formula & space group & theory & work function Φ [eV] \\
\hline
(001) Fe$_{3}$Al$_{2}$Si$_{3}$ surface & P-4n2 & r2SCAN & 4.58 \\
(20-1) Cr$_{4}$Nb$_{9}$S$_{16}$ surface & C2 & r2SCAN & 4.27 \\